Simulation summary

[rev-vdW-DF2] pyridine adsorbed on Ir(111), with a quarter layer of O in fcc hollows (2×2), non-dissociative adsorption, θ = 0.98 nm⁻² (remark: at best metastable, as a reacted form is lower in r2SCAN+rVV10): shortest bond from adsorbate N to surface Ir = 2.15 Å